Calculated properties

## amorphous InGaZnO₄, Zn atom (neighbours O at 1.98, 1.98, 2.02 and 2.05 Å; nearest metal Ga at 2.98 Å; 2.67 Å from the defect) at an O vacancy (charge +2; the missing O was bonded to 1 In, 1 Ga and 1 Zn; nearest metals Ga at 2.3 Å, In at 2.5 Å, Zn at 2.7 Å, Ga at 2.7 Å and Ga at 3.2 Å)
r²SCAN ΔSCF results
remark: not checked against measurements; a learned potential made the glass; without the cell's charged background, about 0.2 eV higher per unit of positive charge
core-level Zn 2p binding-energy shift (relative to its element's mean in the defect-free film): 0.60 eV